Calculated properties

compound, system, method, remark, shortest bond from adsorbate O to surface Ir [Å], C-H bond length within the adsorbate [Å], C-O bond length within the adsorbate [Å], O-H bond length within the adsorbate [Å]
CH₃OH(ads) on Ir(211) with an initial acetylacetonate coverage of 1.6 per nm², "1.82 nm² cell, acac: acetylacetonate", rev-vdW-DF2, the layer has a lower arrangement that the search missed; the search may have missed a lower arrangement of the layer, 2.17, 1.10, 1.44, 1.01